Computed values

| Formula | Space group | System | Functional | Remark | Largest spin moment on one atom [μB] |
|---|---|---|---|---|---|
| V2TaNbO8 | Immm | - | r2SCAN | - | 1.604 |
| cubic Ba2 Fe1 La1 O6 | No. 225 | - | LDA+U | not the ground state | 2.799 |
| rhombohedral Al5 As4 In2 P3 | No. 160 | Si atom occupying a P lattice site (next to 4 Al), 1 of 9 replaced | r2SCAN+D3(BJ)-ATM | - | 0.166 |
| monoclinic Ag1 Fe1 O8 S2 | No. 12 | - | r2SCAN | not the ground state | 4.078 |
| tetragonal Ga1 O4 Ta1 | No. 109 | W atom occupying a Ta lattice site, 1 of 8 replaced | r2SCAN | doubtful: the result may have an error that comes from the set-up or the analysis | 0.508 |
| tetragonal Cl1 Mn1 O3 Sr2 | No. 129 | (100) surface, t<sub>film</sub> = 5.8 Å | HSE06 | - | 3.463 |
| Ba2RuO2Se2 | C2/m | - | optPBE-vdW | - | 1.397 |
| monoclinic Cu2 O10 P2 U1 | No. 12 | - | r2SCAN | - | 0.701 |
| hexagonal Al5 Ba4 | No. 194 | Cs atom occupying a Ba lattice site (10-fold site), 1 of 16 replaced | r2SCAN | doubtful | 0.086 |
| tavorite LiPVO<sub>4</sub>F | - | - | r2SCAN-L | - | 1.853 |
| CaRu2O6 | P-31m | neutral Ca-on-Ru antisite, 27-atom cell | r2SCAN | doubtful: differences from other cells or methods may come from unequal k-meshes, smearings or other settings | 1.582 |
| tetragonal Br5 Cs2 Mo1 O1 | No. 107 | - | HSE06 | - | 0.480 |
| trigonal Ba3 Hf2 Mn1 O9 | No. 164 | - | r2SCAN | - | 2.664 |
| tetragonal O6 Ti2 V1 | No. 136 | - | PBEsol | - | 0.713 |
| hexagonal C1 Cu1 N1 S1 | No. 186 | Ta atom occupying a Cu lattice site, 1 of 8 replaced | PBE0 | doubtful: differences from other cells or methods may come from unequal k-meshes, smearings or other settings | 0.565 |
| orthorhombic Cs2 Mn3 Te4 | No. 72 | - | r2SCAN+rVV10 | not the ground state | 4.588 |